With DFT-r2SCAN, we obtain for SnTcO4(101) surface (I4_1md) (remark: may be polar) a surface formation energy of 1.4 J/m^2.
Calculations on Nb3V2Mn7(10-17) surface (R3m) with DFT-r2SCAN yield a surface formation energy of 2.5 J/m^2.
Calculations on Y2MoN3 (C2/m) with DFT-r2SCAN yield a volume per atom of 14 Å³/atom.
With DFT-r2SCAN, we obtain for TiTa2Fe2GeC3 (P4/mmm) a net magnetic moment μ of 0.0 μB/atom.
Calculations on NbRuWTe6 (Cm) with r2SCAN+rVV10 yield a volume per atom of 27 Å³/atom.
Calculations on Cs5GeO3(NH)(NH2) (C2/m) (gap: HSE06, wavelength: 589, thickness: 500) with r2SCAN with independent particles and HSE06's gap, where absorption reaches 1 per μm (remark: 0.83 eV above the gap) yield an absorption onset (α = 1 μm⁻¹) of 3.85 eV.
With DFT-r2SCAN, we obtain for Ba6Ni3O11 (Immm) a calculated Eg of 0.0 eV.
Experiment gives the (110) surface of GaAs (F-43m) an ionisation energy of 5.5 eV (zinc blende, single crystal, (110) face, cleaved in UHV). With DFT-r2SCAN, we obtain for zinc-blende GaAs(110) surface a VBM depth below vacuum of 5.2 eV.
Calculations on Mg2MoO4 (Fd-3m) with r2SCAN+U yield an E_form of -2.5 eV atom⁻¹.
With DFT-r2SCAN, we obtain for the (151) surface of Co4NiIr5 (Amm2) a surface formation energy of 2.6 J/m^2.
With r2SCAN+rVV10, we obtain for α-NbO2 (NM calculation) a calculated smallest direct band-gap energy Eg,dir of 0.79 eV.
Calculations on hexagonal ReB2 with DFT-r2SCAN yield an E_form of -0.5 eV atom⁻¹.